* AlCu3LiO6Sb (space group C2, No. 5), element: Cu: DFT (r2SCAN) average Cu 2p3/2 screening shift 1.04 eV
* Ce3Ni3Sb4 (space group I-43d): DFT (r2SCAN) computed band gap 0.48 eV
* HSi3Y5 (space group P63/mcm, No. 193): DFT (r2SCAN) atomic volume 21.6 A^3/atom
* Al2C2Nb3 (space group I4/mmm, No. 139), (110)-oriented surface: the study of adsorption in HSE06 (starting from r2SCAN's structures) H adsorption energy (HSE06) -0.50 eV